Q: What does MACE-MPA-0 (machine-learned potential) give for wurtzite tin carbide?
A: The E_f is 0.7 eV/atom.